Simulation summary

Within DFT-r2SCAN, a Ga atom (with a share of the trapped electrons; neighbours O at 1.87, 1.87 and 1.93 Å; nearest metal Zn at 2.32 Å; 3.42 Å from the defect) at an O vacancy holding one H (charge -1; as H on metal; the missing O was bonded to 1 In and 2 Zn; nearest metals Zn at 1.9 Å, In at 2.4 Å, Zn at 2.8 Å, Ga at 3.2 Å and Ga at 3.4 Å) in amorphous InGaZnO4 of low density (5.24 g/cm³) (remark: a learned potential made the glass; metals trap two of the electrons, and in HSE06 such forms are almost never as stable as charge +1) is found to have a sphere-projected s population difference for the same atom (defective minus defect-free) of 0.09.

An In atom (with a share of the trapped electrons; neighbours O at 2.12, 2.18, 2.31 and 2.33 Å; nearest metal In at 3.03 Å; 3.92 Å from the defect) at interstitial H (charge -1; as a hydroxyl; nearest metals In at 2.6 Å, In at 2.6 Å, In at 2.8 Å, In at 2.9 Å and In at 3.0 Å) in a-InGaZnO (In:Ga:Zn = 10:1:1) was studied in DFT-r2SCAN (remark: a learned potential made the glass; it may ionize in a larger cell; metals trap two of the electrons, and in HSE06 such forms are almost never as stable as charge +1; includes a lasting rearrangement of the glass), where its sphere-projected s population difference for the same atom (defective minus defect-free) equals 0.14.

Within DFT-r2SCAN, an In atom (with a share of the trapped electrons; neighbours O at 2.04, 2.14, 2.17 and 2.21 Å; nearest metal In at 3.14 Å; 1.96 Å from the defect) at an O vacancy (charge 0; the missing O was bonded to 4 In; nearest metals In at 1.6 Å, In at 2.0 Å, In at 2.2 Å, In at 2.6 Å and Ga at 3.7 Å) in a-InGaZnO (In:Ga:Zn = 4:1:1) (remark: a learned potential made the glass; it may ionize in a larger cell) is found to have a sphere-projected s population difference for the same atom (defective minus defect-free) of 0.06.

A Ga atom (with a share of the trapped electrons; neighbours O at 1.83, 1.85 and 1.92 Å; nearest metal Zn at 2.51 Å; 1.6 Å from the defect) at an O vacancy holding one H (charge -1; as H on metal; the missing O was bonded to 2 Ga and 2 Zn; nearest metals Ga at 1.5 Å, Ga at 1.6 Å, Zn at 1.9 Å, Zn at 2.4 Å and Zn at 2.9 Å) in amorphous Ga-Zn mixed oxide with a molar Ga-to-Zn ratio of 1:1 was studied in DFT-r2SCAN (remark: a learned potential made the glass; metals trap two of the electrons, and in HSE06 such forms are almost never as stable as charge +1), where its sphere-projected s population difference for the same atom (defective minus defect-free) equals 0.05.

Within DFT-r2SCAN, an In atom (with a share of the trapped electrons; neighbours O at 2.13, 2.19, 2.21 and 2.34 Å; nearest metal Ga at 2.72 Å; 2.93 Å from the defect) at interstitial H (charge -1; as a hydroxyl; nearest metals Zn at 2.4 Å, In at 2.5 Å, In at 2.5 Å, In at 2.6 Å and In at 2.9 Å) in a-InGaZnO (In:Ga:Zn = 2:3:1) (remark: a learned potential made the glass; metals trap two of the electrons, and in HSE06 such forms are almost never as stable as charge +1; includes a lasting rearrangement of the glass) is found to have a sphere-projected s population difference for the same atom (defective minus defect-free) of 0.09.

Within DFT-r2SCAN, an In atom (with a share of the trapped electrons; neighbours O at 2.11, 2.16, 2.25 and 2.41 Å; nearest metal In at 2.87 Å; 3.38 Å from the defect) at interstitial H (charge -1; as a hydroxyl; nearest metals Zn at 2.6 Å, In at 2.8 Å, In at 2.9 Å, In at 3.1 Å and In at 3.1 Å) in a-InGaZnO (In:Ga:Zn = 5:1:3) (remark: a learned potential made the glass; metals trap two of the electrons, and in HSE06 such forms are almost never as stable as charge +1; includes a lasting rearrangement of the glass) is found to have a sphere-projected s population difference for the same atom (defective minus defect-free) of 0.10.

A Ga atom (with a share of the trapped electrons; neighbours O at 1.84, 1.92 and 1.95 Å; nearest metal Zn at 2.35 Å; 2.82 Å from the defect) at interstitial H (charge -1; as a hydroxyl; nearest metals Zn at 2.3 Å, In at 2.6 Å, Ga at 2.7 Å, In at 2.8 Å and Ga at 2.8 Å) in a-InGaZnO (In:Ga:Zn = 1:1:4) was studied in DFT-r2SCAN (remark: a learned potential made the glass; it may ionize in a larger cell; metals trap two of the electrons, and in HSE06 such forms are almost never as stable as charge +1), where its sphere-projected s population difference for the same atom (defective minus defect-free) equals 0.15.

An In atom (with a share of the trapped electrons; neighbours O at 2.20, 2.22, 2.32 and 2.45 Å; nearest metal In at 3.05 Å; 3.1 Å from the defect) at interstitial H (charge -1; as a hydroxyl; nearest metals In at 2.6 Å, Ga at 2.6 Å, In at 2.8 Å, In at 2.8 Å and In at 3.1 Å) in amorphous In-Ga oxide (In:Ga = 3:1) was studied in DFT-r2SCAN (remark: a learned potential made the glass; it may ionize in a larger cell; metals trap two of the electrons, and in HSE06 such forms are almost never as stable as charge +1; includes a lasting rearrangement of the glass), where its sphere-projected s population difference for the same atom (defective minus defect-free) equals 0.15.

Within DFT-r2SCAN, an In atom (with a share of the trapped electrons; neighbours O at 2.09, 2.21, 2.23, 2.35 and 2.44 Å; nearest metal In at 2.84 Å; 2.16 Å from the defect) at an O vacancy (charge 0; the missing O was bonded to 2 In and 2 Zn; nearest metals In at 1.7 Å, In at 2.2 Å, Zn at 2.2 Å, Zn at 2.6 Å and In at 3.4 Å) in a-InGaZnO (In:Ga:Zn = 4:2:3) (remark: a learned potential made the glass) is found to have a sphere-projected s population difference for the same atom (defective minus defect-free) of 0.08.

A Ga atom (with a share of the trapped electrons; neighbours O at 1.82, 1.86 and 1.90 Å; nearest metal In at 2.60 Å; 3.54 Å from the defect) at an O vacancy holding one H (charge -1; as H on metal; the missing O was bonded to 1 In, 1 Ga and 1 Zn; nearest metals Zn at 1.8 Å, In at 2.3 Å, Ga at 2.8 Å, Zn at 3.2 Å and Ga at 3.5 Å) in a-InGaZnO (In:Ga:Zn = 1:3:2) was studied in DFT-r2SCAN (remark: a learned potential made the glass; metals trap two of the electrons, and in HSE06 such forms are almost never as stable as charge +1; includes a lasting rearrangement of the glass), where its sphere-projected s population difference for the same atom (defective minus defect-free) equals 0.08.

An In atom (with a share of the trapped electrons; neighbours O at 2.14, 2.28 and 2.50 Å; nearest metal Zn at 2.94 Å; 2.51 Å from the defect) at an O vacancy holding one H (charge -1; as H on metal; the missing O was bonded to 1 In, 1 Ga and 1 Zn; nearest metals Ga at 1.8 Å, Zn at 2.0 Å, In at 2.5 Å, Zn at 3.0 Å and Zn at 3.3 Å) in a-InGaZnO (In:Ga:Zn = 2:1:2) was studied in DFT-r2SCAN (remark: a learned potential made the glass; it may ionize in a larger cell; metals trap two of the electrons, and in HSE06 such forms are almost never as stable as charge +1; includes a lasting rearrangement of the glass), where its sphere-projected s population difference for the same atom (defective minus defect-free) equals 0.30.

A Ga atom (with a share of the trapped electrons; neighbours O at 1.88, 1.92 and 1.94 Å; nearest metal In at 2.62 Å; 2.08 Å from the defect) at an O vacancy holding one H (charge -1; as H on metal; the missing O was bonded to 2 In, 1 Ga and 1 Zn; nearest metals Ga at 2.1 Å, In at 2.1 Å, Zn at 2.4 Å, In at 2.5 Å and In at 3.6 Å) in amorphous In-Ga-Zn oxide (In:Ga:Zn = 3:2:1) was studied in DFT-r2SCAN (remark: a learned potential made the glass; metals trap two of the electrons, and in HSE06 such forms are almost never as stable as charge +1; includes a lasting rearrangement of the glass), where its sphere-projected s population difference for the same atom (defective minus defect-free) equals 0.09.

Within DFT-r2SCAN, a Zn atom (with a share of the trapped electrons; neighbours O at 1.95, 2.05 and 2.42 Å; nearest metal In at 2.73 Å; 3.73 Å from the defect) at interstitial H (charge -1; as a hydroxyl; nearest metals Ga at 2.3 Å, Ga at 2.8 Å, In at 2.9 Å, Zn at 2.9 Å and In at 3.3 Å) in amorphous In-Ga-Zn oxide (In:Ga:Zn = 2:2:1) (remark: a learned potential made the glass; metals trap two of the electrons, and in HSE06 such forms are almost never as stable as charge +1; includes a lasting rearrangement of the glass) is found to have a sphere-projected s population difference for the same atom (defective minus defect-free) of 0.07.

Within DFT-r2SCAN, a Ga atom (with a share of the trapped electrons; neighbours O at 1.87, 1.88 and 1.92 Å; nearest metal In at 2.54 Å; 1.44 Å from the defect) at an O vacancy (charge 0; the missing O was bonded to 1 In and 2 Ga; nearest metals Ga at 1.4 Å, Ga at 2.0 Å, In at 2.1 Å, Ga at 3.4 Å and Ga at 3.4 Å) in amorphous In-Ga mixed oxide with a molar In-to-Ga ratio of 1:2 (remark: a learned potential made the glass) is found to have a sphere-projected s population difference for the same atom (defective minus defect-free) of 0.09.

Within DFT-r2SCAN, a Zn atom (with a share of the trapped electrons; neighbours O at 2.00, 2.07 and 2.21 Å; nearest metal Zn at 2.58 Å; 1.59 Å from the defect) at an O vacancy (charge 0; the missing O was bonded to 1 Ga and 3 Zn; nearest metals Zn at 1.4 Å, Zn at 1.6 Å, Zn at 2.0 Å, Ga at 2.5 Å and Zn at 2.9 Å) in amorphous In-Ga-Zn oxide (In:Ga:Zn = 1:3:6) (remark: a learned potential made the glass) is found to have a sphere-projected s population difference for the same atom (defective minus defect-free) of 0.06.

Within DFT-r2SCAN, an In atom (with a share of the trapped electrons; neighbours O at 2.19, 2.22, 2.23 and 2.42 Å; nearest metal Zn at 2.85 Å; 3.47 Å from the defect) at an O vacancy holding one H (charge -1; as H on metal; the missing O was bonded to 1 In, 1 Ga and 2 Zn; nearest metals Zn at 2.0 Å, Ga at 2.0 Å, In at 2.1 Å, Zn at 2.3 Å and Zn at 3.4 Å) in amorphous In-Ga-Zn oxide (In:Ga:Zn = 1:1:2) (remark: a learned potential made the glass; it may ionize in a larger cell; metals trap two of the electrons, and in HSE06 such forms are almost never as stable as charge +1) is found to have a sphere-projected s population difference for the same atom (defective minus defect-free) of 0.11.